Task: estimate the r2SCAN result for monoclinic K₂Hf₂O₅ in C2/m, monoclinic (remark: doubtful: two programs disagree under PBEsol).
Answer: median of the energy distribution of optical transitions 9.655 eV

Task: estimate the optPBE-vdW result for tetragonal barium zirconate in I4/mcm, tetragonal (shear strain of +4.5% between the [100] and [001] directions).
Answer: median of the energy distribution of optical transitions 7.958 eV, elastic strain energy 7.814 meV/atom and σ_shear 3.737 GPa

Q: What does r²SCAN0 give for tetragonal MgZnC in P4₂22, tetragonal?
A: The median of the energy distribution of optical transitions is 6.120 eV.

Task: estimate the PBEsol result for tetragonal Pb₂ZnGe₂O₇ in P4̄2₁m, tetragonal (under 3 GPa pressure).
Answer: median of the energy distribution of optical transitions 6.948 eV

Task: estimate the r2SCAN result for rhombohedral La₆IrO₁₂ in R3̄, rhombohedral (remark: doubtful: two programs disagree under PBEsol).
Answer: median of the energy distribution of optical transitions 6.988 eV

Task: estimate the rev-vdW-DF2 result for AgAuBr4 in C2/m.
Answer: median of the energy distribution of optical transitions 0.884 eV

Task: estimate the HSE06+BSE result for SiS2 in P-3m1 (on the lattice of SiSe2).
Answer: median of the energy distribution of optical transitions 5.961 eV

Q: What does AM05 give for LaBi2O4Cl in P4/mmm?
A: The median of the energy distribution of optical transitions is 6.042 eV.

Q: What does PBEsol give for monoclinic Rb₂PbCd₂Se₄ in C2/m, monoclinic (under 4 GPa pressure)?
A: The median of the energy distribution of optical transitions is 4.380 eV.

Q: What does r2SCAN give for tetragonal Ba₂AgLiTe₂F₂ in P4̄m2, tetragonal (shear strain of +4.5% between the [001] and [100] directions)?
A: The median of the energy distribution of optical transitions is 5.323 eV, the elastic strain energy is 4.498 meV/atom and the σ_shear is 1.276 GPa.

Q: What does PBEsol give for ilmenite-type zinc metagermanate in R3̄, rhombohedral (ε_biax = -1.5% in the (112̄0) plane)?
A: The median of the energy distribution of optical transitions is 9.519 eV, the elastic strain energy is 4.877 meV/atom and the average in-plane stress (tensile positive) is -5.027 GPa.

Task: estimate the HSE06 result for rhombohedral NaBe₂Zn₂P₃ in R3m, rhombohedral (R3m atomic arrangement with 50% mixed pairs).
Answer: median of the energy distribution of optical transitions 5.333 eV and E_rel (reference: R3̄m ordering, 67% unlike pairs) -18.56 meV/atom

Task: estimate the PBEsol result for cubic calcium hydride fluoride in F4̄3m, cubic.
Answer: median of the energy distribution of optical transitions 8.494 eV

Q: What does HSE06+BSE give for KAlSe2 in I4/mcm (-2.4% biaxial strain in the (001) plane)?
A: The median of the energy distribution of optical transitions is 5.945 eV.

Task: estimate the TM result for rhombohedral Sc₆TeO₁₂ in R3̄, rhombohedral.
Answer: median of the energy distribution of optical transitions 8.117 eV

Task: estimate the TASK result for PICl6 in P-421m (at 8 GPa).
Answer: median of the energy distribution of optical transitions 9.455 eV

Task: estimate the r²SCAN+rVV10 result for HfSn2PtS8 in P3m1 (+1.2% biaxial strain in the (0001) plane).
Answer: median of the energy distribution of optical transitions 4.683 eV, elastic strain energy 3.430 meV/atom and average in-plane stress (tensile positive) 2.118 GPa

Task: estimate the PBEsol result for orthorhombic Nb₂S₅ in Pnma, orthorhombic.
Answer: median of the energy distribution of optical transitions 2.724 eV

Q: What does HSE06+BSE give for BN in F-43m (+3.6% shear strain between [110] and [001])?
A: The median of the energy distribution of optical transitions is 11.39 eV.

Task: estimate the G0W0+BSE result for monoclinic gallium dibromide in C2/m, monoclinic (under 6 GPa pressure).
Answer: median of the energy distribution of optical transitions 7.392 eV

Q: What does PBEsol give for monoclinic ordered CuBS₁.₅Se₀.₅ in Pc, monoclinic (+3% [100] uniaxial strain, lateral dimensions fixed)?
A: The median of the energy distribution of optical transitions is 4.870 eV, the elastic strain energy is 8.164 meV/atom and the uniaxial stress (tension positive) is 6.098 GPa.

Q: What does r2SCAN give for alpha-PbO2-type tin dioxide in Pbcn, orthorhombic (-1.2% strain applied along the [001] axis)?
A: The median of the energy distribution of optical transitions is 9.714 eV, the elastic strain energy is 1.434 meV/atom and the uniaxial stress (tension positive) is -2.924 GPa.

Q: What does mTASK give for tetragonal zinc telluride in P4₂/mnm, tetragonal (shear strain of +4.5% between the [110] and [001] directions)?
A: The median of the energy distribution of optical transitions is 5.803 eV.

Task: estimate the r2SCAN result for rhombohedral KScC₂O₆ in R3̄, rhombohedral (lattice parameters set to KTlC₂O₆ values).
Answer: median of the energy distribution of optical transitions 10.45 eV

Task: estimate the PBEsol result for Sr2ZrTiO6 in P4/mmm.
Answer: median of the energy distribution of optical transitions 6.822 eV

Q: What does r²SCAN+rVV10 give for orthorhombic gallium(III) selenide in Pnma, orthorhombic (lattice parameters set to Sb₂Se₃ values)?
A: The median of the energy distribution of optical transitions is 4.648 eV.

Q: What does r2SCAN give for monoclinic MgZnSnO₄ in Cm, monoclinic?
A: The median of the energy distribution of optical transitions is 9.694 eV.

Q: What does PBEsol+D3(BJ) give for orthorhombic ordered Ga₀.₅Al₀.₅P₀.₆₂₅As₀.₃₇₅ in Pmm2, orthorhombic (under 8 GPa pressure)?
A: The median of the energy distribution of optical transitions is 4.600 eV.

Q: What does r2SCAN give for tetragonal Cu₂HgSnS₄ in I4̄2m, tetragonal (under 6 GPa pressure)?
A: The median of the energy distribution of optical transitions is 3.530 eV.

Q: What does r2SCAN give for monoclinic ordered RuAs₁.₅P₀.₅ in Pm, monoclinic?
A: The median of the energy distribution of optical transitions is 3.755 eV.

Task: estimate the TASK result for Cs2Zn2AsP in P-6m2.
Answer: median of the energy distribution of optical transitions 4.974 eV

Task: estimate the PBEsol result for rhombohedral BaLi₄Sb₂ in R3̄m, rhombohedral.
Answer: median of the energy distribution of optical transitions 2.972 eV